Calculated properties

HSEsol predicts that Y₂Sc₄InGaC₂ (#139) has a cell volume per atom of 19.5 Å³/atom. vdW-DF3-opt1 predicts that In2Hf2O7 (C2/m) has a cell volume per atom of 14.9 Å³/atom. SevenNet-l3i5 (machine-learned potential) predicts that Sc2ZrTi3Mn2P4 (Cm) has a cell volume per atom of 15.3 Å³/atom. PBEsol gives SrRh₂Ga₂ (#70) a cell volume per atom of 20.0 Å³/atom. PET-OMat-S (machine-learned potential) gives Zr₂Ni₃Ir (#166) a cell volume per atom of 14.7 Å³/atom. HSEsol predicts that CaCo2N2 (I4/mcm) has a cell volume per atom of 13.2 Å³/atom. HSE06 gives Li₃ClI₂ (#44) a cell volume per atom of 28.3 Å³/atom. PBEsol predicts that La₃Li₃Bi₂Sb₂ (#82) has a cell volume per atom of 24.9 Å³/atom. SevenNet-0 (machine-learned potential) gives TaVSi₂AsP (#99) a cell volume per atom of 14.8 Å³/atom. PBEsol predicts that Si₈GeCSn₆ (#8) has a cell volume per atom of 23.7 Å³/atom. PET-OMAD-S (machine-learned potential) gives WPd₈ (#139) a cell volume per atom of 14.5 Å³/atom. PBEsol predicts that TaWCo₄ (#186) has a cell volume per atom of 11.9 Å³/atom. r2SCAN+rVV10 predicts that Cd₃Hg₂S₃Se₂ (#5) has a cell volume per atom of 26.5 Å³/atom. r2SCAN gives CoNiGe (#189) a cell volume per atom of 11.4 Å³/atom. PBEsol predicts that NbMoW5 (Cm) has a cell volume per atom of 15.9 Å³/atom. MACE-MPA-0 (machine-learned potential) gives Au₃Sn₃Bi₂Sb (#1) a cell volume per atom of 27.2 Å³/atom.